Simulation summary

## O vacancy in a-InGaZnO₄, averaged over samples
DD-PBE0 + transition-state theory with r2SCAN prefactors results
remark: a learned potential made the glass; not checked against measurements
log10 of the defect's diffusivity in cm²/s (charge +2, at 100 °C): -20.2
log10 of the defect's diffusivity in cm²/s (charge +2, at 200 °C): -16.2
log10 of the defect's diffusivity in cm²/s (charge +2, at 300 °C): -13.6
log10 of the defect's diffusivity in cm²/s (charge +2, at 400 °C): -11.8